Calculated properties

Q: What does BEEF-vdW give for LiNiF3 (space group R-3)?
A: The maximum local spin moment is 1.638 Bohr magnetons.

Q: What does PBEsol give for a Ga atom occupying a Tl lattice site (site 1 of 2) in FrTlCl3 (space group R-3) (sublattice concentration 1/6)?
A: The unit cell dimension a is 7.782 Å, the average distance from the dopant site to its 6 nearest neighbors is 2.380 Å and the change in cell volume per atom is -2.639 %.

Task: estimate the PET-MAD-S 1.6 (machine-learned potential) result for IrPd3As8 (space group R-3).
Answer: shear modulus (VRH average) 64.04 GPa, Hill Young's modulus E_H 163.7 GPa, stiffness matrix element C11 205.2 GPa, stiffness matrix element C12 76.81 GPa, stiffness matrix element C13 88.46 GPa and stiffness matrix element C33 191.0 GPa

Q: What does RPA@r²SCAN give for K2Rh2SeS3 (space group Cm)?
A: The energy relative to the composition-weighted average of KRhSe2 and KRhS2 in their P-3m1 forms is 2.894 meV atom⁻¹.

Q: What does r2SCAN give for a Li atom occupying a Mg lattice site in MgYAu2 (space group P6_3/mmc) (sublattice concentration 1/8)?
A: The unit cell dimension a is 4.626 Å, the c-axis length is 9.037 Å, the average distance from the dopant site to its 6 nearest neighbors is 2.755 Å and the change in cell volume per atom is -0.472 %.

Q: What does r2SCAN give for a Li atom occupying an Ag lattice site in Pt6AgIn (space group P4/mmm) (sublattice concentration 1/4)?
A: The electronic DOS in a window of about ±0.4 eV centered on the Fermi energy is 0.767 states/eV per atom.

Task: estimate the PBEsol result for Hf4GeSi (space group I422).
Answer: stiffness matrix element C33 268.0 GPa, stiffness matrix element C44 122.0 GPa, Hill-averaged Poisson ratio 0.225, aggregate compressional wave velocity V_P 4.811 km/s, polycrystalline shear wave velocity 2.866 km/s and Debye temperature from elastic wave velocities 356.8 K

Task: estimate the r2SCAN result for neutral interstitial F in Ge7S2Se3Te2 (space group Cm) (42-atom supercell, referenced to the pure elements) (remark: doubtful: the cells may differ in a second way, such as a distortion that only some of them made, so their differences needn't come from the stated change).
Answer: formation enthalpy -2.4 eV

Q: What does SevenNet-0 (machine-learned potential) give for TiVFeCo (space group F-43m)?
A: The formation energy per atom is -0.3 eV atom⁻¹.

Q: What does optB88-vdW give for neutral Ag on the Sb site in Au2AgInSb (space group P3m1) (30-site supercell)?
A: The electronic DOS in a window of about ±0.4 eV centered on the Fermi energy is 0.348 states/eV per atom.

Task: estimate the HSE06 result for the (001) surface of KHfO3 (space group C2/c) (t_film = 8.3 Å).
Answer: electron affinity 1.9 eV

Q: What does r²SCAN+D3(BJ) give for neutral Lu on the Sc site in a sheet of LuScS2Br2 (36-site supercell) (remark: doubtful)?
A: The VBM depth below vacuum is 7.1 eV.

Q: What does r2SCAN give for Ni7Ge (space group P-6m2)?
A: The unit cell dimension a is 4.953 Å and the c-axis length is 8.141 Å.

Q: What does optB86b-vdW give for a sheet of ZrTeS4 (space group P2/m) (4 layers)?
A: The electron affinity is 5.0 eV.

Task: estimate the r²SCAN+D3(BJ) result for an As atom occupying a Se lattice site (site 3 of 3) in TaW3S5Se3 (space group P1) (sublattice concentration 1/6).
Answer: unit cell dimension a 3.264 Å, cell parameter along the b axis 5.655 Å, c-axis length 12.87 Å, average distance from the dopant site to its 3 nearest neighbors 2.534 Å and change in cell volume per atom -0.313 %

Q: What does MS-B86bl give for neutral Ga on the Pt site in Hf4PtGa3 (space group Pmm2) (32-atom supercell, referenced to the pure elements) (remark: doubtful: it includes the strain energy of another functional's geometry)?
A: The formation enthalpy is 1.2 eV.

Q: What does PBEsol give for the (11-20) surface of Ba2SH2 (space group P-3m1) (8.9 Å film)?
A: The electron affinity is 1.6 eV.

Q: What does vdW-DF-cx give for a Cd atom occupying a Zn lattice site (next to 2 Br and 2 Cl) in Zn2Cl3Br (space group Pmm2) (sublattice concentration 1/8)?
A: The substitution energy E_sub is 0.3 eV.

Task: estimate the LDA result for a sheet of Pt4S3Se5 (space group Pm) (2 layers) (remark: doubtful).
Answer: VBM depth below vacuum 5.3 eV

Task: estimate the HSE06 result for a (110)-oriented film of TaPd2Zn (≈8-Å-thick layer).
Answer: electronic DOS in a window of about ±0.2 eV centered on the Fermi energy 0.452 states/eV per atom

Task: estimate the MS-PBEl result for the (100) surface of TiMnSb (space group P4/nmm) (10.2 Å film) (remark: doubtful).
Answer: electron work function 3.9 eV

Q: What does r2SCAN give for Cs3F2Cl (space group P-3m1)?
A: The formation energy per atom is -2.6 eV atom⁻¹.

Q: What does r2SCAN give for the (110) surface of Zr3TiRh4 (space group P4/mmm) (t_film = 4.4 Å)?
A: The surface formation energy is 1.6 J/m2.

Q: What does PBEsol+D3 give for P4Se3S3 (space group P2_1)?
A: The conduction-band effective mass is 1.06 mₑ.